{"compound": "YGa4", "space_group": "Imma", "method": "DFT (r2SCAN)", "plasma frequency [eV]": 4.87, "rms electron group velocity at EF [×10⁵ m/s]": 7.15, "ρλ [×10⁻¹⁶ Ω m²]": 16.1, "minimum plasma frequency [eV]": 4.27, "Drude plasma energy (maximum over directions) [eV]": 5.83, "figure of merit ρλ along the optimal transport axis [×10⁻¹⁶ Ω m²]": 12.1}
{"compound": "La6MgZn2", "space_group": "Immm", "method": "DFT (r2SCAN)", "plasma frequency [eV]": 1.89, "rms electron group velocity at EF [×10⁵ m/s]": 1.85, "ρλ [×10⁻¹⁶ Ω m²]": 27.7, "minimum plasma frequency [eV]": 1.85, "Drude plasma energy (maximum over directions) [eV]": 1.92, "figure of merit ρλ along the optimal transport axis [×10⁻¹⁶ Ω m²]": 26.1}
{"compound": "Ca₅LaMg₄", "space_group": "P4/mmm", "method": "DFT (r2SCAN)", "plasma frequency [eV]": 3.23, "rms electron group velocity at EF [×10⁵ m/s]": 3.98, "ρλ [×10⁻¹⁶ Ω m²]": 21.1, "minimum plasma frequency [eV]": 1.67, "Drude plasma energy (maximum over directions) [eV]": 3.78, "figure of merit ρλ along the optimal transport axis [×10⁻¹⁶ Ω m²]": 16.1}
{"compound": "TcRu₃", "space_group": "P6₃/mmc", "method": "DFT (r2SCAN)", "plasma frequency [eV]": 6.37, "rms electron group velocity at EF [×10⁵ m/s]": 5.27, "ρλ [×10⁻¹⁶ Ω m²]": 7.41, "minimum plasma frequency [eV]": 6.04, "Drude plasma energy (maximum over directions) [eV]": 6.97, "figure of merit ρλ along the optimal transport axis [×10⁻¹⁶ Ω m²]": 6.05}
{"compound": "Sc2CrRe3", "space_group": "R-3m", "method": "DFT (r2SCAN)", "plasma frequency [eV]": 3.94, "rms electron group velocity at EF [×10⁵ m/s]": 4.51, "ρλ [×10⁻¹⁶ Ω m²]": 15.7, "minimum plasma frequency [eV]": 1.84, "Drude plasma energy (maximum over directions) [eV]": 4.65, "figure of merit ρλ along the optimal transport axis [×10⁻¹⁶ Ω m²]": 11.6}
{"compound": "NiCu₂Au₂", "space_group": "C2/m", "method": "DFT (r2SCAN)", "plasma frequency [eV]": 6.28, "rms electron group velocity at EF [×10⁵ m/s]": 6.92, "ρλ [×10⁻¹⁶ Ω m²]": 8.89, "minimum plasma frequency [eV]": 6.18, "Drude plasma energy (maximum over directions) [eV]": 6.35, "figure of merit ρλ along the optimal transport axis [×10⁻¹⁶ Ω m²]": 8.46}
{"compound": "CrZn6", "space_group": "Fm-3m", "method": "DFT (r2SCAN)", "plasma frequency [eV]": 4.20, "rms electron group velocity at EF [×10⁵ m/s]": 5.61, "ρλ [×10⁻¹⁶ Ω m²]": 16.9}
{"compound": "Y₂Sc₆Zr", "space_group": "P6̄2m", "method": "DFT (r2SCAN)", "plasma frequency [eV]": 2.11, "rms electron group velocity at EF [×10⁵ m/s]": 1.91, "ρλ [×10⁻¹⁶ Ω m²]": 23.5, "minimum plasma frequency [eV]": 1.50, "Drude plasma energy (maximum over directions) [eV]": 2.97, "figure of merit ρλ along the optimal transport axis [×10⁻¹⁶ Ω m²]": 12.9}
{"compound": "Y2ScHfN4", "space_group": "P2/m", "method": "DFT (r2SCAN)", "plasma frequency [eV]": 5.06, "rms electron group velocity at EF [×10⁵ m/s]": 9.34, "ρλ [×10⁻¹⁶ Ω m²]": 18.1, "minimum plasma frequency [eV]": 4.89, "Drude plasma energy (maximum over directions) [eV]": 5.20, "figure of merit ρλ along the optimal transport axis [×10⁻¹⁶ Ω m²]": 17.4}
{"compound": "Pr₂B₅", "space_group": "C2/c", "method": "DFT (r2SCAN)", "plasma frequency [eV]": 1.98, "rms electron group velocity at EF [×10⁵ m/s]": 2.78, "ρλ [×10⁻¹⁶ Ω m²]": 38.3, "minimum plasma frequency [eV]": 1.69, "Drude plasma energy (maximum over directions) [eV]": 2.39, "figure of merit ρλ along the optimal transport axis [×10⁻¹⁶ Ω m²]": 27.5}
{"compound": "TaV2W2", "space_group": "R-3m", "method": "DFT (r2SCAN)", "plasma frequency [eV]": 5.39, "rms electron group velocity at EF [×10⁵ m/s]": 4.00, "ρλ [×10⁻¹⁶ Ω m²]": 7.68, "minimum plasma frequency [eV]": 5.38, "Drude plasma energy (maximum over directions) [eV]": 5.41, "figure of merit ρλ along the optimal transport axis [×10⁻¹⁶ Ω m²]": 7.65}
{"compound": "Mg₂FeRuGe₂", "space_group": "Ibam", "method": "DFT (r2SCAN)", "plasma frequency [eV]": 1.88, "rms electron group velocity at EF [×10⁵ m/s]": 3.12, "ρλ [×10⁻¹⁶ Ω m²]": 47.2, "minimum plasma frequency [eV]": 1.56, "Drude plasma energy (maximum over directions) [eV]": 2.29, "figure of merit ρλ along the optimal transport axis [×10⁻¹⁶ Ω m²]": 35.0}
{"compound": "Ce2PuN2Te2", "space_group": "C2/m", "method": "DFT (r2SCAN)", "plasma frequency [eV]": 0.57, "rms electron group velocity at EF [×10⁵ m/s]": 0.93, "ρλ [×10⁻¹⁶ Ω m²]": 161, "minimum plasma frequency [eV]": 0.52, "Drude plasma energy (maximum over directions) [eV]": 0.61, "figure of merit ρλ along the optimal transport axis [×10⁻¹⁶ Ω m²]": 135}
{"compound": "NbPdTe₂", "space_group": "P2₁/c", "method": "r2SCAN+rVV10", "plasma frequency [eV]": 1.56, "rms electron group velocity at EF [×10⁵ m/s]": 2.57, "ρλ [×10⁻¹⁶ Ω m²]": 56.2, "minimum plasma frequency [eV]": 0.91, "Drude plasma energy (maximum over directions) [eV]": 2.24, "figure of merit ρλ along the optimal transport axis [×10⁻¹⁶ Ω m²]": 30.7}
{"compound": "Ba2IrPtN", "space_group": "P4/mmm", "method": "r2SCAN+rVV10", "plasma frequency [eV]": 3.91, "rms electron group velocity at EF [×10⁵ m/s]": 8.55, "ρλ [×10⁻¹⁶ Ω m²]": 28.8, "minimum plasma frequency [eV]": 0.99, "Drude plasma energy (maximum over directions) [eV]": 6.63, "figure of merit ρλ along the optimal transport axis [×10⁻¹⁶ Ω m²]": 10.4}
{"compound": "CaRuGa", "space_group": "P4/nmm", "method": "DFT (r2SCAN)", "plasma frequency [eV]": 3.61, "rms electron group velocity at EF [×10⁵ m/s]": 4.54, "ρλ [×10⁻¹⁶ Ω m²]": 17.7, "minimum plasma frequency [eV]": 2.75, "Drude plasma energy (maximum over directions) [eV]": 3.97, "figure of merit ρλ along the optimal transport axis [×10⁻¹⁶ Ω m²]": 14.7}